DFT results

scandium osmium boride (Sc2Os5B4) (Pbam, #55) by r²SCAN -> bulk modulus B 295 GPa
strontium aluminum germanide (Sr2AlGe3) (Pnma, #62), (100) surface plane by r²SCAN -> surface energy 0.7 J m⁻²